Calculated properties

BaYCu₁₀ intermetallic [No. 47] was studied in DFT (r2SCAN), where its resistivity at 300 K of a square wire 8 nm wide in r2SCAN, with any correction for spin-orbit coupling equals 16.4 μΩ cm, its Drude lifetime of the electrons at 300 K in r2SCAN, with any correction for spin-orbit coupling equals 12.4 fs, its phonon-limited resistivity at 77 K by Ziman's formula in r2SCAN, with any correction for spin-orbit coupling equals 3.32 μΩ cm, its plasma energy in r2SCAN, with any correction for spin-orbit coupling equals 4.72 eV, its rise of the phonon-limited resistivity with temperature at 300 K in r2SCAN, with any correction for spin-orbit coupling equals 0.351 % per K and its ratio of the highest to the lowest resistivity by direction equals 2.64.

Within DFT (r2SCAN), Na₃CdIn intermetallic [No. 11] is found to have a resistivity at 300 K of a square wire 8 nm wide in r2SCAN, with any correction for spin-orbit coupling of 31.4 μΩ cm, a Drude lifetime of the electrons at 300 K in r2SCAN, with any correction for spin-orbit coupling of 11.5 fs, a phonon-limited resistivity at 77 K by Ziman's formula in r2SCAN, with any correction for spin-orbit coupling of 6.02 μΩ cm, a plasma energy in r2SCAN, with any correction for spin-orbit coupling of 3.98 eV, a rise of the phonon-limited resistivity with temperature at 300 K in r2SCAN, with any correction for spin-orbit coupling of 0.341 % per K and a ratio of the highest to the lowest resistivity by direction in r2SCAN, with any correction for spin-orbit coupling of 2.87.

Ag₆Zn₇ intermetallic [No. 166] was studied in DFT (r2SCAN), where its resistivity at 300 K of a square wire 8 nm wide in r2SCAN, with any correction for spin-orbit coupling equals 25.8 μΩ cm, its Drude lifetime of the electrons at 300 K in r2SCAN, with any correction for spin-orbit coupling equals 12.7 fs, its phonon-limited resistivity at 77 K by Ziman's formula equals 2.77 μΩ cm, its plasma energy in r2SCAN, with any correction for spin-orbit coupling equals 5.27 eV, its rise of the phonon-limited resistivity with temperature at 300 K in r2SCAN, with any correction for spin-orbit coupling equals 0.348 % per K and its ratio of the highest to the lowest resistivity by direction in r2SCAN, with any correction for spin-orbit coupling equals 1.54.

Within DFT (r2SCAN), Pd5InP [P4/mmm] is found to have a resistivity at 300 K of a square wire 8 nm wide in r2SCAN, with any correction for spin-orbit coupling of 34.5 μΩ cm, a Drude lifetime of the electrons at 300 K in r2SCAN, with any correction for spin-orbit coupling of 33.2 fs, a phonon-limited resistivity at 77 K by Ziman's formula in r2SCAN, with any correction for spin-orbit coupling of 2.14 μΩ cm, a plasma energy in r2SCAN, with any correction for spin-orbit coupling of 3.42 eV, a rise of the phonon-limited resistivity with temperature at 300 K of 0.362 % per K and a ratio of the highest to the lowest resistivity by direction in r2SCAN, with any correction for spin-orbit coupling of 1.60.

Within DFT (r2SCAN), the zirconium titanium carbide ZrTi₅C₆ [No. 12] is found to have a resistivity at 300 K of a square wire 8 nm wide in r2SCAN, with any correction for spin-orbit coupling of 46.7 μΩ cm, a Drude lifetime of the electrons at 300 K in r2SCAN, with any correction for spin-orbit coupling of 24.6 fs, a phonon-limited resistivity at 77 K by Ziman's formula of 0.58 μΩ cm, a plasma energy in r2SCAN, with any correction for spin-orbit coupling of 3.65 eV, a rise of the phonon-limited resistivity with temperature at 300 K in r2SCAN, with any correction for spin-orbit coupling of 0.530 % per K and a ratio of the highest to the lowest resistivity by direction in r2SCAN, with any correction for spin-orbit coupling of 1.03.

the ruthenium aluminum arsenide Ru₆Al₅As [No. 71] was studied in DFT (r2SCAN), where its resistivity at 300 K of a square wire 8 nm wide in r2SCAN, with any correction for spin-orbit coupling equals 15.5 μΩ cm, its Drude lifetime of the electrons at 300 K in r2SCAN, with any correction for spin-orbit coupling equals 14.0 fs, its phonon-limited resistivity at 77 K by Ziman's formula in r2SCAN, with any correction for spin-orbit coupling equals 1.26 μΩ cm, its plasma energy in r2SCAN, with any correction for spin-orbit coupling equals 5.82 eV, its rise of the phonon-limited resistivity with temperature at 300 K in r2SCAN, with any correction for spin-orbit coupling equals 0.379 % per K and its ratio of the highest to the lowest resistivity by direction in r2SCAN, with any correction for spin-orbit coupling equals 1.52.

YPd₂In intermetallic [No. 194] was studied in DFT (r2SCAN), where its resistivity at 300 K of a square wire 8 nm wide in r2SCAN, with any correction for spin-orbit coupling equals 23.9 μΩ cm, its Drude lifetime of the electrons at 300 K in r2SCAN, with any correction for spin-orbit coupling equals 10.9 fs, its phonon-limited resistivity at 77 K by Ziman's formula in r2SCAN, with any correction for spin-orbit coupling equals 3.19 μΩ cm, its plasma energy in r2SCAN, with any correction for spin-orbit coupling equals 5.25 eV, its rise of the phonon-limited resistivity with temperature at 300 K in r2SCAN, with any correction for spin-orbit coupling equals 0.347 % per K and its ratio of the highest to the lowest resistivity by direction equals 1.80.

the magnesium nickel silicide MgNiSi₂ [No. 11] was studied in DFT (r2SCAN), where its resistivity at 300 K of a square wire 8 nm wide in r2SCAN, with any correction for spin-orbit coupling equals 18.3 μΩ cm, its Drude lifetime of the electrons at 300 K in r2SCAN, with any correction for spin-orbit coupling equals 13.1 fs, its phonon-limited resistivity at 77 K by Ziman's formula in r2SCAN, with any correction for spin-orbit coupling equals 1.53 μΩ cm, its plasma energy in r2SCAN, with any correction for spin-orbit coupling equals 5.45 eV, its rise of the phonon-limited resistivity with temperature at 300 K in r2SCAN, with any correction for spin-orbit coupling equals 0.392 % per K and its ratio of the highest to the lowest resistivity by direction in r2SCAN, with any correction for spin-orbit coupling equals 4.48.

Sc₈CN₃ [No. 166] was studied in DFT (r2SCAN), where its resistivity at 300 K of a square wire 8 nm wide in r2SCAN, with any correction for spin-orbit coupling equals 30.9 μΩ cm, its Drude lifetime of the electrons at 300 K in r2SCAN, with any correction for spin-orbit coupling equals 16.9 fs, its phonon-limited resistivity at 77 K by Ziman's formula in r2SCAN, with any correction for spin-orbit coupling equals 1.62 μΩ cm, its plasma energy in r2SCAN, with any correction for spin-orbit coupling equals 3.31 eV, its rise of the phonon-limited resistivity with temperature at 300 K in r2SCAN, with any correction for spin-orbit coupling equals 0.445 % per K and its ratio of the highest to the lowest resistivity by direction in r2SCAN, with any correction for spin-orbit coupling equals 4.43.

Within DFT (r2SCAN), scandium digermanide [No. 63] is found to have a resistivity at 300 K of a square wire 8 nm wide in r2SCAN, with any correction for spin-orbit coupling of 24.4 μΩ cm, a Drude lifetime of the electrons at 300 K in r2SCAN, with any correction for spin-orbit coupling of 8.1 fs, a phonon-limited resistivity at 77 K by Ziman's formula in r2SCAN, with any correction for spin-orbit coupling of 2.95 μΩ cm, a plasma energy in r2SCAN, with any correction for spin-orbit coupling of 5.58 eV, a rise of the phonon-limited resistivity with temperature at 300 K in r2SCAN, with any correction for spin-orbit coupling of 0.363 % per K and a ratio of the highest to the lowest resistivity by direction of 2.43.

Within DFT (r2SCAN), LaZn2Al2 [I4/mmm] is found to have a resistivity at 300 K of a square wire 8 nm wide in r2SCAN, with any correction for spin-orbit coupling of 33.2 μΩ cm, a Drude lifetime of the electrons at 300 K in r2SCAN, with any correction for spin-orbit coupling of 15.3 fs, a phonon-limited resistivity at 77 K by Ziman's formula of 2.13 μΩ cm, a plasma energy in r2SCAN, with any correction for spin-orbit coupling of 4.81 eV, a rise of the phonon-limited resistivity with temperature at 300 K in r2SCAN, with any correction for spin-orbit coupling of 0.366 % per K and a ratio of the highest to the lowest resistivity by direction in r2SCAN, with any correction for spin-orbit coupling of 1.99.

the barium lanthanum oxide Ba₃LaO₄ [No. 12] was studied in DFT (r2SCAN), where its resistivity at 300 K of a square wire 8 nm wide in r2SCAN, with any correction for spin-orbit coupling equals 58.9 μΩ cm, its Drude lifetime of the electrons at 300 K in r2SCAN, with any correction for spin-orbit coupling equals 11.9 fs, its phonon-limited resistivity at 77 K by Ziman's formula in r2SCAN, with any correction for spin-orbit coupling equals 4.10 μΩ cm, its plasma energy in r2SCAN equals 3.52 eV, its rise of the phonon-limited resistivity with temperature at 300 K in r2SCAN, with any correction for spin-orbit coupling equals 0.385 % per K and its ratio of the highest to the lowest resistivity by direction in r2SCAN, with any correction for spin-orbit coupling equals 1.19.

the barium palladium silicide BaPdSi₂ [No. 59] was studied in DFT (r2SCAN), where its resistivity at 300 K of a square wire 8 nm wide in r2SCAN, with any correction for spin-orbit coupling equals 28.3 μΩ cm, its Drude lifetime of the electrons at 300 K in r2SCAN, with any correction for spin-orbit coupling equals 11.2 fs, its phonon-limited resistivity at 77 K by Ziman's formula in r2SCAN, with any correction for spin-orbit coupling equals 4.04 μΩ cm, its plasma energy in r2SCAN equals 4.00 eV, its rise of the phonon-limited resistivity with temperature at 300 K in r2SCAN, with any correction for spin-orbit coupling equals 0.372 % per K and its ratio of the highest to the lowest resistivity by direction in r2SCAN, with any correction for spin-orbit coupling equals 22.55.

Within DFT (r2SCAN), the molybdenum silicide Mo₃Si₄ [No. 139] is found to have a resistivity at 300 K of a square wire 8 nm wide in r2SCAN, with any correction for spin-orbit coupling of 76.6 μΩ cm, a Drude lifetime of the electrons at 300 K in r2SCAN, with any correction for spin-orbit coupling of 23.6 fs, a phonon-limited resistivity at 77 K by Ziman's formula in r2SCAN, with any correction for spin-orbit coupling of 3.18 μΩ cm, a plasma energy in r2SCAN of 2.35 eV, a rise of the phonon-limited resistivity with temperature at 300 K in r2SCAN, with any correction for spin-orbit coupling of 0.406 % per K and a ratio of the highest to the lowest resistivity by direction in r2SCAN, with any correction for spin-orbit coupling of 1.10.

ZrCd intermetallic [No. 129] was studied in DFT (r2SCAN), where its resistivity at 300 K of a square wire 8 nm wide in r2SCAN, with any correction for spin-orbit coupling equals 34.8 μΩ cm, its Drude lifetime of the electrons at 300 K in r2SCAN, with any correction for spin-orbit coupling equals 8.1 fs, its phonon-limited resistivity at 77 K by Ziman's formula equals 5.12 μΩ cm, its plasma energy in r2SCAN, with any correction for spin-orbit coupling equals 4.61 eV, its rise of the phonon-limited resistivity with temperature at 300 K in r2SCAN, with any correction for spin-orbit coupling equals 0.352 % per K and its ratio of the highest to the lowest resistivity by direction in r2SCAN, with any correction for spin-orbit coupling equals 1.50.

Nb₂AlC MAX phase was studied in DFT (r2SCAN), where its resistivity at 300 K of a square wire 8 nm wide in r2SCAN, with any correction for spin-orbit coupling equals 20.6 μΩ cm, its Drude lifetime of the electrons at 300 K in r2SCAN, with any correction for spin-orbit coupling equals 13.3 fs, its phonon-limited resistivity at 77 K by Ziman's formula in r2SCAN, with any correction for spin-orbit coupling equals 1.57 μΩ cm, its plasma energy in r2SCAN equals 4.76 eV, its rise of the phonon-limited resistivity with temperature at 300 K in r2SCAN, with any correction for spin-orbit coupling equals 0.425 % per K and its ratio of the highest to the lowest resistivity by direction in r2SCAN, with any correction for spin-orbit coupling equals 5.05.